Simulation summary

r²SCAN+rVV10 predicts that BaSrRhGa (R3m) has an EFG tensor eigenvalue Vzz for Ba of -9.41 ×10²¹ V/m², a (Vxx − Vyy)/Vzz at the Ba site of 0.00, a Ba quadrupolar coupling constant CQ (absolute value) of 53.7 MHz, a maximum barium nuclear quadrupole resonance (NQR) frequency of 26.8 MHz, an EFG tensor eigenvalue Vzz for Sr of -2.12 ×10²¹ V/m² and a (Vxx − Vyy)/Vzz at the Sr site of 0.00.